First-principles data

| Compound | Symmetry | Case | Functional | Remark | Result |
|---|---|---|---|---|---|
| Si3Ge2Sn | Cm | (010) surface, 8.0 Å film, hydrogen-capped | BLYP | - | computed smallest direct gap 1.243 eV |
| CaRu2P2 | I4/mmm | Sr substituting for Ca, 1 in 5 | TM | doubtful: it includes the strain energy of another functional's geometry | energy of substitution 0.32 eV |
| Ir2O2F3 | C2/c | - | DFT (r2SCAN) | - | lattice parameter a 12.51 Å; b-axis length 4.668 Å; lattice constant c 5.499 Å; density 9.921 g/cc; average nearest-neighbor distance 1.981 Å; angle between the a and c axes of the conventional cell 99.36 degrees |
| IrFe8 | I4/mmm | (110) facet, 12.1 Å film | PBEsol+DMFT | - | maximum dynamically screened moment of a d shell in the paramagnetic state 2.646 μB; max. d-shell μ_inst 2.831 μB |
| Mo2WTa2 | Fmm2 | (010) facet, 4.6 Å film | hybrid DFT (HSE06) | doubtful: it includes the strain energy of another functional's geometry | surface energy γ 3.02 J m⁻² |
| ordered LaBiO2I0.5Br1.5 | I4mm | - | rev-vdW-DF2 | - | median of the energy distribution of optical transitions 5.665 eV; ΔH_mix relative to LaBiO2I2 (P4mm) and LaBiO2Br2 (P4mm) 17.17 meV atom⁻¹ |
| PtNb2Si2 | P4/mbm | - | optPBE-vdW | - | density of states within about 0.4 eV of the Fermi energy 0.563 states/eV per atom |
| CuZrLa | Cmcm | (001) facet, 7.4 Å film | r2SCAN+D3(BJ) | - | surface energy γ 1.50 J m⁻² |